Simulation summary

Task: estimate the r2SCAN+rVV10 result for hexagonal TaS2(0001) covered by fcc Pt(111).
Answer: interfacial work of separation 1.53 J/m2, shortest nearest-neighbor distance across the interface 2.26 angstrom and work function of Pt minus that of TaS2 -0.250 eV